DFT results

the gas-phase dissociation SiBr(NMe2)3 → Si(NMe2)3 + Br was studied in r2SCAN-D4//ωB97X-D3(BJ) (remark: not checked against measurements), where its D_0 equals 4.25 eV.